Simulation summary

compound & space group & case & method & result \\
\hline
Ga5Si2As5Se4 & C2 & - & r2SCAN, static, by perturbation theory & powder-averaged static SHG coefficient 36.31 pm/V; largest static nonlinear optical coefficient d for parallel polarisations 49.90 pm/V \\
Tl4In8SnSi2Te19 & C2, no. 5 & temperature: 300 & r2SCAN+rVV10 & r2SCAN BTE lattice thermal conductivity along c at room temperature 0.23 W/mK \\
K3SrScTi3O10 & Pm, no. 6 & - & r2SCAN meta-GGA & elastic shear modulus 33 GPa; E 86 GPa \\
Ag2HgGeTe2S2 & C2, no. 5 & - & G0W0 from r2SCAN, with spin-orbit coupling where it matters, at 300 K & conduction-band density of states mass from G₀W₀ 0.12 mₑ \\